Relaxed structures from a DFT study of interstitial H near the interface of pseudomorphic Al0.5Ga0.5N on GaN(0001)

They can include metastable forms and reference structures, such as a clean host or a free molecule. Learned potentials proposed many of the starting structures, and made any amorphous part.

A periodic cell (Al40Ga120HN160, charge +1), relaxed in HSE06:
321
Lattice="12.7344 0 0 0 11.0283 0 0 0 25.6158" pbc="T T T"
N 0.002 1.84 0.726
N 3.182 1.84 0.679
N 6.369 1.84 0.728
N 9.549 1.838 0.682
N 1.592 4.594 0.679
N 4.777 4.597 0.727
N 7.957 4.596 0.685
N 11.145 4.597 0.727
N -0.001 7.351 0.682
N 3.185 7.354 0.728
N 6.366 7.353 0.684
N 9.553 7.354 0.726
N 1.594 10.111 0.726
N 4.773 10.11 0.682
N 7.961 10.112 0.727
N 11.14 10.109 0.681
Ga 4.769 0.917 1.341
Ga 11.137 0.916 1.34
Ga 3.178 3.674 1.343
Ga 9.547 3.673 1.341
Ga 1.586 6.43 1.341
Ga 7.955 6.432 1.343
Ga 6.362 9.19 1.342
Ga 12.729 9.188 1.339
Ga 1.597 0.923 1.352
Ga 7.965 0.923 1.355
Ga 0.006 3.679 1.353
Ga 6.373 3.68 1.356
Ga 4.781 6.438 1.355
Ga 11.148 6.437 1.353
Ga 3.188 9.195 1.355
Ga 9.556 9.194 1.353
N 1.594 0.921 3.304
N 4.772 0.919 3.297
N 7.96 0.921 3.306
N 11.14 0.919 3.297
N 0.002 3.678 3.304
N 3.182 3.676 3.297
N 6.368 3.678 3.306
N 9.549 3.676 3.297
N 1.59 6.432 3.297
N 4.777 6.435 3.306
N 7.957 6.433 3.298
N 11.144 6.435 3.305
N 3.185 9.192 3.305
N 6.364 9.19 3.298
N 9.552 9.192 3.305
N 12.732 9.19 3.296
Ga -0.001 1.838 3.934
Ga 3.184 1.839 3.939
Ga 6.365 1.838 3.936
Ga 9.552 1.839 3.938
Ga 1.592 4.596 3.939
Ga 4.774 4.595 3.937
Ga 7.96 4.596 3.939
Ga 11.142 4.595 3.935
Ga 0.001 7.353 3.938
Ga 3.182 7.352 3.936
Ga 6.368 7.354 3.939
Ga 9.55 7.352 3.935
Ga 1.59 10.109 3.935
Ga 4.776 10.111 3.939
Ga 7.958 10.109 3.935
Ga 11.143 10.11 3.937
N -0.001 1.838 5.892
N 3.183 1.839 5.895
N 6.365 1.838 5.893
N 9.55 1.838 5.894
N 1.592 4.595 5.895
N 4.774 4.595 5.894
N 7.958 4.595 5.895
N 11.142 4.595 5.892
N 0 7.352 5.894
N 3.183 7.352 5.893
N 6.366 7.353 5.895
N 9.55 7.352 5.893
N 1.591 10.109 5.892
N 4.775 10.11 5.895
N 7.957 10.109 5.893
N 11.142 10.11 5.893
Ga 1.59 0.919 6.526
Ga 4.774 0.92 6.527
Ga 7.957 0.919 6.526
Ga 11.142 0.919 6.525
Ga -0.001 3.676 6.526
Ga 3.183 3.676 6.527
Ga 6.366 3.676 6.527
Ga 9.55 3.676 6.526
Ga 1.591 6.433 6.527
Ga 4.774 6.433 6.527
Ga 7.958 6.434 6.527
Ga 11.142 6.433 6.525
Ga -0.001 9.191 6.525
Ga 3.182 9.19 6.526
Ga 6.366 9.191 6.527
Ga 9.55 9.19 6.525
N 1.59 0.919 8.487
N 4.774 0.919 8.485
N 7.956 0.919 8.486
N 11.141 0.919 8.483
N 3.183 3.676 8.486
N 6.365 3.676 8.488
N 9.549 3.676 8.484
N 12.733 3.676 8.486
N 1.591 6.433 8.485
N 4.774 6.432 8.488
N 7.957 6.433 8.485
N 11.141 6.433 8.485
N -0.001 9.19 8.483
N 3.182 9.189 8.487
N 6.365 9.19 8.485
N 9.549 9.19 8.485
Ga 3.183 1.839 9.115
Ga 6.364 1.838 9.117
Ga 9.55 1.838 9.112
Ga 12.732 1.837 9.116
Ga 1.592 4.595 9.115
Ga 4.773 4.594 9.118
Ga 7.958 4.596 9.114
Ga 11.14 4.594 9.115
Ga 0 7.352 9.113
Ga 3.181 7.351 9.117
Ga 6.367 7.353 9.114
Ga 9.548 7.352 9.114
Ga 1.589 10.108 9.116
Ga 4.775 10.11 9.114
Ga 7.956 10.109 9.116
Ga 11.142 10.11 9.112
N 3.183 1.839 11.076
N 6.362 1.837 11.081
N 9.551 1.839 11.072
N 12.73 1.836 11.078
N 1.593 4.595 11.076
N 4.771 4.593 11.084
N 7.959 4.596 11.075
N 11.139 4.593 11.078
N 3.18 7.349 11.081
N 0.001 7.352 11.072
N 6.367 7.353 11.075
N 9.547 7.351 11.077
N 1.588 10.107 11.079
N 4.775 10.111 11.074
N 7.955 10.108 11.078
N 11.143 10.11 11.071
Ga 1.591 0.918 11.699
Ga 4.771 0.917 11.711
Ga 7.959 0.92 11.698
Ga 11.138 0.916 11.708
Ga -0.001 3.676 11.698
Ga 3.179 3.674 11.713
Ga 6.367 3.677 11.701
Ga 9.547 3.674 11.707
Ga 1.587 6.431 11.71
Ga 4.776 6.434 11.702
Ga 7.956 6.432 11.708
Ga 11.143 6.434 11.697
Ga 3.184 9.191 11.699
Ga 6.363 9.19 11.71
Ga 9.551 9.191 11.697
Ga 12.729 9.188 11.709
N 1.619 0.933 13.659
N 4.742 0.901 13.685
N 7.986 0.938 13.658
N 11.109 0.9 13.679
N 0.028 3.692 13.658
N 3.152 3.658 13.692
N 6.395 3.695 13.666
N 9.519 3.658 13.679
N 1.56 6.414 13.684
N 7.929 6.417 13.68
N 4.806 6.45 13.666
N 11.171 6.451 13.655
N 3.213 9.206 13.659
N 6.336 9.175 13.682
N 9.579 9.208 13.656
N 12.701 9.17 13.68
Al 3.177 1.831 14.256
Ga 6.367 1.837 14.268
Al 9.548 1.837 14.253
Ga 12.731 1.836 14.265
Al 1.584 4.594 14.256
Ga 4.777 4.597 14.268
Al 7.961 4.597 14.251
Ga 11.142 4.598 14.262
Ga 3.182 7.354 14.268
Al 6.37 7.355 14.252
Ga 9.553 7.355 14.267
Al 12.73 7.35 14.255
Ga 1.59 10.105 14.266
Al 4.771 10.107 14.256
Ga 7.962 10.113 14.266
Al 11.139 10.107 14.254
N 0.021 1.85 16.229
N 3.142 1.815 16.162
N 9.516 1.819 16.154
N 6.391 1.858 16.238
N 1.556 4.571 16.162
N 7.931 4.582 16.153
N 11.168 4.614 16.223
N 6.342 7.341 16.154
N 12.701 7.328 16.156
N 3.212 7.365 16.238
N 9.58 7.371 16.232
N 1.617 10.116 16.227
N 4.739 10.091 16.158
N 7.989 10.132 16.23
N 11.108 10.088 16.154
N 4.803 4.613 16.255
Al 1.58 0.906 16.782
Ga 4.762 0.913 16.791
Al 7.963 0.925 16.79
Ga 11.127 0.908 16.794
Ga 3.173 3.668 16.755
Al 6.385 3.68 16.771
Ga 9.548 3.668 16.782
Al 12.724 3.671 16.781
Ga 1.578 6.427 16.791
Ga 7.956 6.433 16.789
Al 11.146 6.434 16.788
Al 4.787 6.451 16.77
Al 3.184 9.192 16.791
Ga 6.362 9.198 16.784
Al 9.555 9.195 16.789
Ga 12.719 9.179 16.792
N 1.581 0.887 18.68
N 7.987 0.953 18.689
N 2.941 3.532 18.727
N 9.54 3.647 18.747
N 6.469 3.696 18.678
N 12.719 3.679 18.679
N 11.172 6.448 18.688
N 4.845 6.524 18.678
N 3.215 9.203 18.692
N 6.347 9.213 18.75
N 9.58 9.212 18.688
N 4.732 0.904 18.759
N 11.098 0.889 18.756
N 1.557 6.407 18.759
N 7.929 6.418 18.762
N 12.689 9.155 18.755
Al 3.119 1.717 19.33
Ga 6.37 1.832 19.34
Al 9.546 1.83 19.329
Ga 12.719 1.827 19.328
Al 1.468 4.601 19.332
Al 8.039 4.595 19.327
Ga 11.138 4.6 19.331
Al 12.718 7.347 19.328
Ga 3.178 7.361 19.34
Al 6.411 7.434 19.327
Ga 9.57 7.367 19.332
Ga 1.577 10.08 19.331
Al 4.767 10.105 19.328
Ga 7.98 10.136 19.33
Al 11.133 10.101 19.328
H 3.613 3.888 19.398
Ga 5.233 4.867 19.439
N 3.143 1.813 21.213
N 9.514 1.82 21.221
N 1.552 4.574 21.214
N 7.926 4.577 21.215
N 6.334 7.338 21.215
N 12.699 7.329 21.22
N 4.739 10.09 21.22
N 11.107 10.087 21.221
N 0.027 1.854 21.288
N 6.395 1.858 21.293
N 4.826 4.627 21.28
N 11.172 4.613 21.291
N 3.213 7.368 21.293
N 9.582 7.371 21.291
N 1.618 10.122 21.291
N 7.99 10.131 21.291
Al 1.585 0.915 21.87
Ga 4.763 0.91 21.869
Al 7.968 0.922 21.869
Ga 11.129 0.909 21.866
Ga 3.156 3.661 21.865
Al 6.399 3.663 21.892
Ga 9.548 3.666 21.873
Al 12.732 3.673 21.871
Ga 1.576 6.43 21.869
Ga 7.955 6.433 21.869
Al 11.147 6.436 21.869
Al 4.779 6.471 21.892
Al 3.185 9.198 21.868
Ga 6.36 9.197 21.871
Al 9.557 9.195 21.868
Ga 12.719 9.181 21.868
N 1.627 0.941 23.758
N 4.741 0.901 23.819
N 7.993 0.942 23.759
N 11.108 0.9 23.82
N 0.037 3.696 23.759
N 3.156 3.661 23.806
N 6.404 3.698 23.766
N 9.517 3.658 23.823
N 1.559 6.414 23.82
N 7.925 6.415 23.82
N 4.812 6.457 23.767
N 11.178 6.454 23.759
N 3.219 9.211 23.758
N 6.333 9.172 23.821
N 9.585 9.211 23.759
N 12.7 9.17 23.821
Ga 0.004 1.84 24.396
Al 3.18 1.835 24.402
Ga 6.373 1.837 24.401
Al 9.547 1.836 24.405
Al 1.587 4.595 24.402
Ga 4.784 4.601 24.402
Al 7.96 4.597 24.409
Ga 11.149 4.6 24.397
Ga 3.185 7.36 24.401
Al 6.368 7.354 24.409
Ga 9.558 7.358 24.396
Al 12.729 7.351 24.404
Ga 1.596 10.112 24.395
Al 4.771 10.107 24.404
Ga 7.967 10.114 24.396
Al 11.138 10.107 24.403
